Simulation summary

r2SCAN+rVV10 gives LaCoGe3 (I4mm) a density of 7.52 g/cm³, an energy above competing phases of -57 meV/atom, a cohesive energy of 4.88 eV/atom and a states at Fermi level of 0.35 per eV per atom. DFT (r2SCAN) gives HfCuGa (P63/mmc) a density of 10.84 g/cm³, an energy above competing phases of 44 meV/atom, a cohesive energy of 4.82 eV/atom and a states at Fermi level of 0.63 per eV per atom. DFT (r2SCAN) predicts that ZnInAsSe (Pmn21) has a density of 5.41 g/cm³, an energy above competing phases of 32 meV/atom and a cohesive energy of 2.91 eV/atom. DFT (r2SCAN) predicts that ZrAl2Si (I-4m2) has a density of 4.38 g/cm³, an energy above competing phases of 52 meV/atom, a cohesive energy of 4.85 eV/atom and a states at Fermi level of 0.21 per eV per atom. DFT (r2SCAN) gives RbAu3In4 (P4/mmm) a density of 9.20 g/cm³, an energy above competing phases of 20 meV/atom, a cohesive energy of 2.89 eV/atom and a states at Fermi level of 0.41 per eV per atom. r2SCAN+rVV10 gives ZnIn2Se4 (I-4) a density of 5.41 g/cm³, an energy above competing phases of -19 meV/atom and a cohesive energy of 3.28 eV/atom. Experiment gives it a density of 5.44 g/cm³ (defect chalcopyrite). DFT (r2SCAN) gives Mn4RhS8 (R3m) a density of 3.94 g/cm³, an energy above competing phases of 33 meV/atom, a cohesive energy of 4.04 eV/atom and a states at Fermi level of 0.30 per eV per atom. DFT (r2SCAN) predicts that Ta6S (P-1) has a density of 15.17 g/cm³, an energy above competing phases of -1 meV/atom, a cohesive energy of 7.56 eV/atom and a states at Fermi level of 0.50 per eV per atom. In the lab, Ta6S (phase not stated) shows a density of 15.18 g/cm³ (pycnometry). DFT (r2SCAN) gives KCoO2 (P4/nmm) a density of 3.81 g/cm³, an energy above competing phases of 17 meV/atom and a cohesive energy of 4.28 eV/atom. As measured, KCoO2 (P4/nmm) has a density of 3.65 g/cm³ (tetragonal, powder, directly measured, not X-ray density). DFT (r2SCAN) gives HfN (P63/mmc) a density of 13.79 g/cm³, a cohesive energy of 7.50 eV/atom and a states at Fermi level of 0.22 per eV per atom. In experiments on HfN (NaCl type, Fm-3m), the density is 13.8 g/cm³ (X-ray density). In experiments on HfN (cubic, Fm-3m), the cohesive energy is 7.57 eV per atom (atomization energy from thermochemical data at 298 K). DFT (r2SCAN) predicts that HfTi5N4 (C2/m) has a density of 6.68 g/cm³, an energy above competing phases of 77 meV/atom, a cohesive energy of 6.50 eV/atom and a states at Fermi level of 0.51 per eV per atom. DFT (r2SCAN) predicts that BaRhCu2 (R3m) has a density of 7.00 g/cm³, an energy above competing phases of -3 meV/atom, a cohesive energy of 3.94 eV/atom and a states at Fermi level of 0.45 per eV per atom. DFT (r2SCAN) gives CaGe(PO4)2 (C2/c) a density of 3.63 g/cm³, an energy above competing phases of -6 meV/atom and a cohesive energy of 5.46 eV/atom. DFT (r2SCAN) gives Ti2SnO6 (P-31m) a density of 5.32 g/cm³, an energy above competing phases of 45 meV/atom and a cohesive energy of 6.07 eV/atom. DFT (r2SCAN) gives Sc2ZrTe4 (C2/m) a density of 5.71 g/cm³, an energy above competing phases of 27 meV/atom, a cohesive energy of 4.55 eV/atom and a states at Fermi level of 0.22 per eV per atom. DFT (r2SCAN) predicts that TaMo3 (Fm-3m) has a density of 12.07 g/cm³, an energy above competing phases of 19 meV/atom, a cohesive energy of 6.33 eV/atom and a states at Fermi level of 0.50 per eV per atom. DFT (r2SCAN) predicts that Ag2GeSeS2 (Cmc21) has a density of 5.07 g/cm³, an energy above competing phases of 9 meV/atom and a cohesive energy of 3.29 eV/atom. DFT (r2SCAN) gives YZrN (P-6m2) a density of 5.94 g/cm³, an energy above competing phases of 156 meV/atom, a cohesive energy of 6.06 eV/atom and a states at Fermi level of 0.31 per eV per atom. DFT (r2SCAN) gives MgZr3 (Pm-3n) a density of 5.43 g/cm³, an energy above competing phases of 128 meV/atom, a cohesive energy of 4.58 eV/atom and a states at Fermi level of 1.19 per eV per atom. DFT (r2SCAN) predicts that Mg2ZnAs2 (P3m1) has a density of 4.38 g/cm³, an energy above competing phases of 9 meV/atom and a cohesive energy of 2.73 eV/atom. r2SCAN+rVV10 predicts that BaY2ZnO5 (Pnma) has a density of 6.21 g/cm³, an energy above competing phases of -2 meV/atom and a cohesive energy of 6.21 eV/atom. r2SCAN+rVV10 gives Tl2WO4 (P-3m1) a density of 8.08 g/cm³, an energy above competing phases of 12 meV/atom and a cohesive energy of 5.22 eV/atom. As measured, Tl2WO4 (hexagonal) has a density of 7.854 g/cm³. r2SCAN+U predicts that CuCr2O4 (I41/amd) has a density of 5.39 g/cm³ and an energy above competing phases of 5 meV/atom. Experiment gives CuCr2O4 (I41/amd) a density of 5.4 g/cm³ (tetragonal spinel). DFT (PBEsol) predicts that zincblende iron mononitride has a density of 6.38 g/cm³, an energy above competing phases of -160 meV/atom and a states at Fermi level of 0.62 per eV per atom.